ZnGa2O4(111)/Ca2SnO4(010) junction by r2SCAN+rVV10 → work of separation 2.68 J/m², shortest distance across 1.76 Å, interface dipole -0.0112 eV
O1 Sn1 Ti2 in P63/mmc by r²SCAN → shear modulus 53 GPa, Young's modulus 142 GPa
C1 Co3 Ga1 in Pm-3m by PBEsol → density 8.57 g/cm³, energy above competing phases -39 meV/atom, states at Fermi level 0.40 per eV per atom
Ta2Se3(10-1)/BeTe(110) junction by r2SCAN+rVV10 → shortest distance across 3.55 Å, interface dipole 0.293 eV